Computed values

rev-vdW-DF2 predicts that a nanosheet of monoclinic SnGeSeTe in Pm, monoclinic (thickness 1 layer) (remark: doubtful) has an ionization energy of 4.02 eV. HSEsol gives a (110) film of SnO2 (about 7 Å thick, with Zr for the outermost Sn) a computed smallest valence-to-conduction band gap at the same k-point of 3.306 eV. GGA-PBEsol predicts that the (100) orthorhombic Ni2GaSb surface in Pmn2_1, orthorhombic (film thickness 3.7 Å) has a mean distance to the closest neighbouring atom of 2.394 Å, a film thickness (nucleus to nucleus) of 2.995 Å and a minimum nearest-neighbour distance of 2.360 Å. GGA-PBE gives orthorhombic zinc metatitanate in Pna2_1, orthorhombic a directional harmonic mean hole mass ⟨1/m_h*⟩⁻¹ of 2.323 mₑ, a polycrystalline shear modulus in the Voigt-Reuss-Hill approximation of 55.87 GPa, an E_Hill of 128.0 GPa, a polycrystalline Poisson's ratio ν (Hill average) of 0.145 and a v_L (polycrystal) of 5.122 km/s. GGA-PBE predicts that Fe2CoPd in P4/mmm has a C11 of 267.5 GPa, a C12 of 85.99 GPa, a C13 of 145.7 GPa, a C33 of 233.8 GPa and a C44 of 92.72 GPa. GGA-PBE predicts that a neutral La vacancy in LaCo2C2 in I4/mmm (25-atom cell, from the pure elements) (remark: doubtful: it includes the strain energy of another functional's geometry) has a formation energy of 1.25 eV. WC gives the (010) surface of ZrTiO4 in Pc (14.9 Å film) an E_vac − E_CBM of 4.10 eV. GGA-PBEsol predicts that the (11-20) trigonal Cd2AsBr surface in P3m1, trigonal (film thickness 6.7 Å) has a computed band gap of 1.10 eV. DFT-LDA gives a nanosheet of IrRh3As4I4 a workfunction of 4.78 eV. GGA-PBEsol gives the (001) monoclinic Ga2Al2GeO8 surface in C2/m, monoclinic (film thickness 7.6 Å) a computed smallest valence-to-conduction band gap at the same k-point of 1.348 eV. GGA-PBE predicts that the (10-10) trigonal WTiN2 surface in P-3m1, trigonal (film thickness 7.4 Å) has a near-Fermi-level density of states (DOS, window half-width ≈ 0.2 eV) of 0.538 states/eV per atom. PET-OMAD-S (machine-learned potential) predicts that a neutral vacant Hf site (VHf) in tetragonal TiHfCN in P4/mmm, tetragonal (32-atom supercell, -1% in-plane biaxial strain, (001)-oriented in the ordered crystal's frame, pure-element reservoirs) has a formation energy of 5.36 eV.